According to DFT-r2SCAN, interstitial F in amorphous In-Zn oxide (In:Zn = 1:5) (charge -1, as a fluoride ion, with F bonded to Zn at 1.96 Å, Zn at 2.04 Å, Zn at 2.10 Å) (remark: a learned potential made the glass) has a highest harmonic vibrational frequency of the defect atoms (host fixed) of 430 cm-1 and a Bader partial charge on that fluorine of -0.80 e. According to DFT-HSE06, the C–Cu complex (C_O–Cu_i) in alpha-quartz silica [P3_221, trigonal] (charge +2, spin 1/2, about C1 symmetry, nucleus: O with 2 Si at 1.58 to 1.64 Å, 2.81 Å from the atom with the most spin) (remark: may be spin-contaminated) has a ¹⁷O HFC principal value Aii (lowest in magnitude) of -2.01 MHz, an intermediate-magnitude principal value of the ¹⁷O hyperfine tensor of -3.18 MHz, a ¹⁷O HFC principal value Aii (greatest in magnitude) of -22.4 MHz and a core spin-polarisation contribution to A_iso(¹⁷O) of 5.53 MHz. At the LDA on r2SCAN+rVV10 geometries level, the TiN/o-Hf0.5Zr0.5O2/TiN stack in short circuit ((001)-oriented Pca2_1 film, N-terminated (111) electrodes) (8 cation planes thick, ordered alloy, rock-salt TiN strained to fit the film, abrupt single-domain model, polarization counted from cubic fluorite, with 1/2 O added and 1/2 H added for each outermost cation at its top interface) (remark: not checked against measurements; an electrode reconstructed; such voltages were far off in lab checks, mostly with the wrong sign) shows a built-in potential difference at zero D field (electron SBH, top minus bottom) of -0.34 V. At the HSE06 (partly with r2SCAN force constants) + T-matrix and Boltzmann transport level, Ir on C's site in 4H-SiC [P63mc] (4H polytype, quasi-cubic (k) C site, charge -1, Ir relaxed off the site, no free-carrier scattering, 1e20 defects/cm³) (remark: the same calculation in r2SCAN missed its lab check on dopants that give free carriers; the defect's scattering is probably a little low; from a small supercell, whose images affect the defect strongly) shows an average phonon-defect scattering rate at 2 THz of 6.5 ns⁻¹, an average phonon-defect scattering rate at 3 THz of 180 ns⁻¹, an average phonon-defect scattering rate at 4 THz of 640 ns⁻¹, an average phonon-defect scattering rate at 6 THz of 98 ns⁻¹, an average phonon-defect scattering rate at 8 THz of 120 ns⁻¹ and an average phonon-defect scattering rate at 12 THz of 140 ns⁻¹. According to r2SCAN on HSE06 geometries, the Sc–N complex (Sc_Al–N_i) in AlN (aluminum nitride) (charge 0, spin 1/2, about Cs symmetry, nucleus: Al with 5 N at 1.88 to 2.03 Å, 2.01 Å from the atom with the most spin) (remark: the isotropic part lacks core polarization) has a ²⁷Al Fermi contact coupling A_iso of -36.7 MHz and a ²⁷Al anisotropic hyperfine constant b (A∥ = a + 2b) of 1.33 MHz. At the PBEsol on HSE06 geometries level, the H–H complex (H_i–H_i) in zircon (ZrSiO4) (q = +1, S = 1/2, approximately C1 symmetry) (remark: this charge is never the stable one) shows a total net spin on hydrogen atoms of 0.02 electrons, a total net spin on oxygen atoms of 0.22 electrons, a total net spin on silicon atoms of 0.03 electrons and a total net spin on zirconium atoms of 0.73 electrons. At the DFT-HSE06 level, an O atom (bonded to 1 Si at 1.63 Å and 1 Zr at 1.94 Å with an angle of 130°; 3.1 Å from the defect's centre; 2.2 Å into the amorphous SiO2 from the SiO2/Hf0.5Zr0.5O2 interface nearest the channel's lower face) at interstitial H (charge -1; 2.5 Å into the amorphous SiO2 from the SiO2/Hf0.5Zr0.5O2 interface nearest the channel's lower face) in a stack of Hf0.5Zr0.5O2/SiO2 on Si(001) (remark: one small model of the interface; atoms move off their sites) shows an IAO atomic charge of oxygen in the electronic ground state of -0.82 e. At the r2SCAN-D4/SMD//B3LYP-D4 with no outer waters level, the reaction [Cd(C2H3O2)(H2O)6]⁺ + C2H3O2⁻ ⇌ [Cd(C2H3O2)2(H2O)3] + 3 H2O in aqueous solution (ligand, in any protonation state: acetate) (remark: the same calculation in ωB97M-V/SMD missed its lab check; the method's mean absolute error on like measurements is 10.1 log units) shows a log stability constant (log₁₀ K) at 25 °C of 9.2. At the rev-vdW-DF2 level, the band of the O-H stretch of OH bonded to Hf (one mode per cell) at the reacting site before the step O-H* + MoO2Cl2 → O-MoO2Cl* + HCl on amorphous HfO2 with 6.7 OH per nm² (1.2 nm² cell) (remark: such values missed their lab check in r2SCAN+rVV10; one small patch, and a learned potential made the glass) shows a harmonic frequency ω of 3722 cm-1. According to r2SCAN with half a core hole, an O atom (neighbours Ga at 1.81 Å (which has 4 O), In at 2.07 Å (4 O), In at 2.42 Å (6 O); 2.03 Å from the defect) at an O vacancy (charge +2; the missing O was bonded to 1 In and 2 Ga; nearest metals Ga at 2.0 Å, In at 2.4 Å, Ga at 3.0 Å, Ga at 3.1 Å and Ga at 3.2 Å) in a-In–Ga–Zn–O with cation ratio In:Ga:Zn = 1:2:1 (broadening width 1 eV, energies corrected to reproduce the experimental peak in ZnO) (remark: not checked against measurements; a learned potential made the glass) has an O K-edge XANES peak height (absolute cross section, peak 1 of 4) of 1.05 Mb, a cross section at the 2nd of 4 maxima in the O K-edge NEXAFS of 0.83 Mb, a photoabsorption cross-section σ at the 3rd of 4 O K-edge peaks of 0.87 Mb and an O K-edge NEXAFS peak height (absolute cross section, 4th of 4 peaks) of 0.54 Mb. According to DFT-r2SCAN, Al-site Fe (Fe_Al) in rhombohedral lanthanum aluminate [R-3c, rhombohedral] (remark: this charge state isn't settled) has a Bader charge of the Fe atom in charge state +1 of 1.82 e. According to RPBE//rev-vdW-DF2, Hacac* on Rh(100) (Hacac: acetylacetone (enol)) (remark: the same calculation in rev-vdW-DF2 missed its lab check) has an adsorption energy ΔE_ads (exothermic negative) of -0.25 eV and a reaction energy to form it from the gases CH4, H2O and H2 of 5.87 eV. At the ωB97M-V//r2SCAN+rVV10 level, the ligand transfer F* + SiF3Cl → Cl* + SiF4, which hands Cl to a top Zn atom (originally bonded to 4 F and 1 O) on fluorinated wurtzite ZnO(10-10), with 11.9 F per nm² (1.34 nm² cell) (remark: not checked against measurements; other bonds change too; the product has a lower form; the surface is metastable, as it has a lower form) shows a reaction energy from the separated reactants to the separated products of -0.40 eV and a desorption energy of the volatile product of 0.56 eV. According to DFT-HSE06, O-site N near the a-SiO2/a-InGaZnO4 interface (a-SiO2 side, 5.5 Å from interface 1, site with 2 Si nearest neighbors) (remark: one site in one model; includes a wider rearrangement of the stack; not converged with the cell's size; an unsure charge correction; this method missed its lab check; includes rebonding) has a vertical charge transition level above the VBM of amorphous InGaZnO4 (charge +3 → +2) of 3.02 eV, a lattice relaxation energy following the vertical +3 → +2 transition of 1.93 eV and a total mass-weighted displacement, +3/+2 of 12.6 amu^½ Å. According to DFT-r2SCAN, an O atom (bonded to 3 In and 1 Ga; 3.52 Å from the defect) at an O vacancy holding one H (charge -1; as H on metal; the missing O was bonded to 1 In, 1 Ga and 2 Zn; nearest metals Ga at 2.0 Å, Zn at 2.1 Å, Zn at 2.1 Å, In at 2.5 Å and Ga at 3.3 Å) in amorphous In-Ga-Zn oxide (In:Ga:Zn = 3:1:2) (remark: not checked against measurements; a learned potential made the glass; it may ionize in a larger cell; metals trap two of the electrons, and in HSE06 such forms are almost never as stable as charge +1; without the cell's charged background, about 0.2 eV higher per unit of positive charge; with the core hole its sign may differ) has an initial-state O 1s core-level shift (CLS) from the mean O binding energy in the defect-free film of 0.12 eV and an O 1s BE shift (initial state only, same atom, defective minus pristine) of -0.20 eV. At the r2SCAN+rVV10 on rev-vdW-DF2 geometries level, an ordered monolayer of the phosphonic acid C2H7O3P (R-PO(OH)2 → RPO3H* + ½ H2, R = ethyl) on bare Ag(111) (4.63 molecules per nm², 1 per cell) (remark: not checked against measurements) shows a ΔE_rxn per molecule (vs uncoated surface + gas, negative if favourable) of -1.43 eV and a work function of the bare surface of 4.53 eV. At the r2SCAN-D4//rev-vdW-DF2 level, solid Fe2(C4H8Se2)(CO)6 (C4H8Se2 has SMILES CC(C[Se-])C[Se-]) (crystalline molecular solid, Pnma symmetry, primitive-cell Z = 4) (remark: the same calculation in rev-vdW-DF2 missed its lab check on differences between like compounds; melting and decomposition are ignored; this method overstates metal-organics' vapor pressures, on average over tenfold) shows a log10 of the vapor pressure in Pa at 25 °C of -0.3, a log10 of the vapor pressure in Pa at 50 °C of 1.1, a log10 of the vapor pressure in Pa at 100 °C of 3.1, a log10 of the vapor pressure in Pa at 150 °C of 4.7 and an equilibrium sublimation temperature at p = 1 Torr of 347 K. At the ωB97M-V/C-PCM//B3LYP-D4 level, Si-Si bond cleavage in Si(SiH3)2(OH)-SiH3 (a cluster model of silicon) by OH⁻ in aqueous solution (associative attack at 1 molar etchant, with 2 more water molecules included explicitly) (remark: this method missed its lab check) shows a ΔGRC relative to isolated reactants (T = 25 °C) of -37.0 kJ mol⁻¹, a Gibbs free energy of the first transition state (Si-O bond formation and H transfer) relative to the separated reactants at 25 °C of 17.6 kJ mol⁻¹, a free-energy difference at 25 °C (first intermediate, an adduct, minus separated reactants) of -10.6 kJ mol⁻¹, a ΔG‡ of TS2 (Si–Si scission, 25 °C) measured from the separated reactants of 6.1 kJ mol⁻¹, a Gibbs energy of the 2nd intermediate with respect to the infinitely separated reactants at 25 °C (bond ruptured, new group attached to the centre) of -25.4 kJ mol⁻¹ and a free energy of the third activated complex (H transfer) relative to the sum of the individual reactant free energies at 25 °C of -20.7 kJ mol⁻¹. At the DFT-HSE06 level, Hf-site Zn near the a-HfO2/a-InGa3Zn2O8 interface (a-HfO2 side, 1.7 Å from interface 1, site with 6 O nearest neighbors) (remark: one site in one model; involves a charge at which the stack's own anions bond to each other; not converged with the cell's size; this method missed its lab check; includes rebonding) shows a total mass-weighted displacement, 0/-2 of 13.0 amu^½ Å. According to LAK on r2SCAN geometries, a Ga atom (bonded to 4 O; 3.31 Å from the defect) at an O vacancy (charge +2; the missing O was bonded to 2 Ga and 1 Zn; nearest metals Zn at 1.5 Å, Ga at 2.1 Å, Ga at 2.9 Å, Zn at 3.1 Å and Ga at 3.3 Å) in amorphous Ga-Zn mixed oxide with a molar Ga-to-Zn ratio of 1:1 (remark: such values missed their lab check; a learned potential made the glass; includes a lasting rearrangement of the glass; the sign means little, as η is near 1) has a NQCC C_Q for Ga-71 of 12.3 MHz. According to harmonic transition-state theory on optB88-vdW//rev-vdW-DF2, the reaction CH* → C* + H* on Co/Si-terminated CoSi(100) precovered with 15.4 Si per nm² (1.17 nm² of surface per periodic cell) (remark: the same calculation in rev-vdW-DF2 missed its lab check on clean surfaces' barriers) has a lg(k_fwd/s⁻¹) at 200 °C of -8.1, a lg(k_fwd/s⁻¹) at 300 °C of -4.3 and a lg(k_fwd/s⁻¹) at 400 °C of -1.7. At the DFT-r2SCAN level, the 48 In atoms in amorphous In-Ga mixed oxide with a molar In-to-Ga ratio of 2:1 (quenched sample no. 7, free of defects) (remark: not checked against measurements; a learned potential made the glass) shows a std dev of initial-state ΔBE(In 1s) over atomic sites of 0.31 eV, a minimum initial-state In 1s binding energy shift relative to the mean of -0.89 eV and a largest upward shift of the In 1s core-level binding energy from its site-averaged value (initial-state model) of 0.73 eV. At the r2SCAN+rVV10 with HSE06 band edges level, N in an interstitial position (N_i) in 2H-molybdenum ditelluride (each chemical potential set to the energy per atom of the pure element) (remark: a lower state may be missing; not checked against measurements) shows a formation energy for EF in the middle of the band gap of 1.96 eV and a favoured charge state with the Fermi energy at the middle of the band gap of 0.00 e. At the r2SCAN+rVV10 level, EtSH adsorbed on fluorinated MgO(111), with 13.1 bridging F per nm² (coverage 1.09 per nm², intact) shows a net charge of the adsorbed species by Bader partitioning of 0.02 e and an adsorption-induced change in vacuum level, ΔE_vac of 0.24 eV. According to DFT-PBEsol, perovskite (BaTiO3)_8 containing 1 substitutional Pb at Ba positions (at zero stress) (remark: not checked against measurements) has an energy of formation from the perovskites, 0.875 BaTiO3 + 0.125 PbTiO3 of 7.1 meV per formula unit. According to DFT-PBEsol, the band of the skeletal bend at C bonded to As and three C (mixed with the C-As stretch of AsH bonded to Al and C; bend of AsH bonded to Al and C; the higher in wavenumber of 2 such; one mode per cell) at the reacting site after the step AsH2C(CH3)3(g) → AsHC(CH3)3* + H* (at two bonded surface atoms (bare Al and bare As)) on clean AlAs(110) (1.4 nm² cell) (remark: the product may have lower forms) has a harmonic frequency ω of 503 cm-1. According to binary-encounter-Bethe (BEB) theory on G0W0 levels//ωB97X-D3(BJ), gaseous GeH (name: germylidyne radical) (remark: not checked against measurements) has a total cross section for ionization by electron impact at 50 eV of 5.05 Å², a total cross section for ionization by electron impact at 70 eV of 4.78 Å², a total cross section for ionization by electron impact at 100 eV of 4.24 Å², a total cross section for ionization by electron impact at 200 eV of 2.95 Å², a total cross section for ionization by electron impact at 500 eV of 1.57 Å² and a total cross section for ionization by electron impact at 1000 eV of 0.911 Å². At the optB88-vdW on rev-vdW-DF2 geometries level, an ordered monolayer of the sulfonic acid C18H38O3S (R-SO3H → RSO3* + H*, R = octadecyl, H* on a surface anion) on bare tetragonal SrTiO3(001), TiO2-ended (2.2 × 10¹⁴ molecules/cm², 2 per cell) (remark: not checked against measurements) shows a ΔE_rxn per molecule (vs uncoated surface + gas, negative if favourable) of -4.67 eV. According to r2SCAN on HSE06 geometries, the La–W complex (La_Zr–W_Hf) in ordered Hf0.5Zr0.5O2 [Pc, monoclinic] (polar orthorhombic phase, Hf and Zr in alternate (001) planes, charge -3, spin 1, about C1 symmetry, nucleus: Hf with 7 O at 2.06 to 2.24 Å, 3.34 Å from the atom with the most spin) has a Voronoi atomic spin population ρ of 0.022 electrons. According to DFT-r2SCAN, tetragonal BaTiO3 (barium titanate) [P4mm, tetragonal] (tetragonal perovskite structure, tensile loading in the [101] direction, all other stress components relaxed) (remark: this method missed its lab check; in r2SCAN the structure is unstable, or nearly so, even before it's strained; the functionals may not fail in the same way; earlier instabilities weren't tested; the crystal gives way abruptly) has a theoretical tensile strength, taken at the first true-stress peak of 8.97 GPa. At the r2SCAN + transition-state theory level, interstitial H in amorphous In-Sn-Zn oxide (In:Sn:Zn = 3:1:2) (145-atom sample no. 3) (remark: a learned potential made the glass; not checked against measurements) shows a kinetic isotope effect for diffusion, DH/DD, at 100 °C of 1.8, a kinetic isotope effect for diffusion, DH/DD, at 200 °C of 1.7, a kinetic isotope effect for diffusion, DH/DD, at 300 °C of 1.6 and a kinetic isotope effect for diffusion, DH/DD, at 400 °C of 1.5. At the PBEsol ΔSCF on r2SCAN geometries level, the Re–H complex (Re_Mo–H_i) in 2H-molybdenum disulfide (2H polytype, at the measured lattice, charge 0, atom: S with 1 H at 1.39 Å, 2 Mo at 2.45 Å and 1 Re at 2.87 Å, 1.4 Å from the defect) (remark: such values missed their lab check, which had only other elements) shows a S 2p core-level shift relative to the perfect crystal of 0.31 eV.